PBEsol ΔSCF on r2SCAN+rVV10 geometries run on α-cristobalite SiO2(101) surface with 4.9 single silanol groups per nm², Cl atom (bonded to 2 Al) of intact adsorbed [AlMe2Cl]2, coverage = 0.61/nm2 (remark: its lab check passed, but had no case like this; partly dissociated, with a bond stretched by over 18%) finished: binding energy E_b of the chlorine 2p3/2 level with respect to the vacuum level of the surface without adsorbates (calibrated to one measured line) = 205.23 eV
PBEsol ΔSCF on r2SCAN+rVV10 geometries run on bare Co(0001), Cl atom (bonded to Zr, and to Co of the surface; one of 2 alike) of intact adsorbed ZrCl4, coverage 1.19 per nm² (remark: its lab check passed, but had no case like this) finished: Cl 2p3/2 core-level binding energy relative to E_F (calibrated against one experimental peak) = 198.49 eV
HSE06 ΔSCF on r2SCAN+rVV10 geometries run on bare α-Al2O3 (0001) substrate, Cl atom (bonded to Al of the surface) of the adsorbed product of the step SiCl3* → SiCl2* + Cl* (earlier: Si2Cl6 dissociates at its bond to SiCl3; SiCl3 = trichlorosilyl), coverage = 0.73/nm2 (remark: its lab check passed, but had no case like this; the product may have lower forms) finished: binding energy E_b of the chlorine 2p3/2 level with respect to the vacuum level of the surface without adsorbates (calibrated to one measured line) = 203.62 eV
PBEsol ΔSCF on r2SCAN+rVV10 geometries run on bare β-Si3N4 (10-10) surface, Cl atom (bonded to Si) of intact adsorbed SiH2Cl2, coverage = 0.76/nm2 (remark: its lab check passed, but had no case like this; at best metastable, as a reacted form is lower) finished: binding energy E_b of the chlorine 2p3/2 level with respect to the vacuum level of the surface without adsorbates (calibrated to one measured line) = 206.21 eV
HSE06 ΔSCF on r2SCAN+rVV10 geometries run on clean m-ZrO2(-111), Cl atom (bonded to Ti, and to Zr of the surface; one of 3 alike) of intact adsorbed TiCl4, coverage = 0.75/nm2 (remark: its lab check passed, but had no case like this) finished: binding energy E_b of the chlorine 2p3/2 level with respect to the vacuum level of the surface without adsorbates (calibrated to one measured line) = 204.11 eV
r2SCAN ΔSCF on r2SCAN+rVV10 geometries run on bare (100) face of TiN, Cl atom (bonded to Ti of the surface) of the adsorbed product of the step SiCl3* → SiCl2* + Cl* (earlier: Si2Cl6 dissociates at its bond to SiCl3; SiCl3 = trichlorosilyl), coverage = 0.86/nm2 (remark: its lab check passed, but had no case like this; the program warned about the relaxation's electronic state; the product may have lower forms) finished: Cl 2p3/2 core-level binding energy relative to E_F (calibrated against one experimental peak) = 197.89 eV
r2SCAN ΔSCF on r2SCAN+rVV10 geometries run on AlN(10-10), with one OH on each top Al and one H on each top N, Cl atom (bonded to Mo; one of 2 alike) of intact adsorbed MoO2Cl2, coverage 1.08 per nm² (remark: its lab check passed, but had no case like this; the surface is metastable, as it has a lower form) finished: binding energy E_b of the chlorine 2p3/2 level with respect to the vacuum level of the surface without adsorbates (calibrated to one measured line) = 203.47 eV
r2SCAN ΔSCF on r2SCAN+rVV10 geometries run on non-crystalline HfO2 carrying 6.7 fluorine atoms per nm² of surface, Cl atom (bonded to Ti, and to 2 Hf of the surface) of intact adsorbed TiCl4, coverage = 0.84/nm2 (remark: its lab check passed, but had no case like this; one small patch, and a learned potential made the glass; the surface is metastable, as it has a lower form; a bond of the surface opens) finished: binding energy E_b of the chlorine 2p3/2 level with respect to the vacuum level of the surface without adsorbates (calibrated to one measured line) = 204.66 eV
r2SCAN ΔSCF on r2SCAN+rVV10 geometries run on bare Pt(111), Cl atom (in Cl4Ta; bonded to Ta; one of 2 alike) of the adsorbed product of the step TaCl5 → TaCl4* + Cl*, coverage 0.94 per nm² (remark: its lab check passed, but had no case like this; the program warned about the relaxation's electronic state; the product may have lower forms) finished: Cl 2p3/2 core-level binding energy relative to E_F (calibrated against one experimental peak) = 197.97 eV
HSE06 ΔSCF on r2SCAN+rVV10 geometries run on bare (10-10) face of GaN, Cl atom (bonded to Hf, and to Ga of the surface; one of 4 alike) of intact adsorbed HfCl4, coverage = 1.01/nm2 (remark: its lab check passed, but had no case like this) finished: binding energy E_b of the chlorine 2p3/2 level with respect to the vacuum level of the surface without adsorbates (calibrated to one measured line) = 204.16 eV
PBEsol ΔSCF on r2SCAN+rVV10 geometries run on bare W(110), Cl atom (bonded to 3 W of the surface) of reacted SiCl2 (split into ClSi (on W) and Cl (on W)), coverage 0.88 per nm² (remark: its lab check passed, but had no case like this; other products may be lower) finished: Cl 2p3/2 core-level binding energy relative to E_F (calibrated against one experimental peak) = 199.66 eV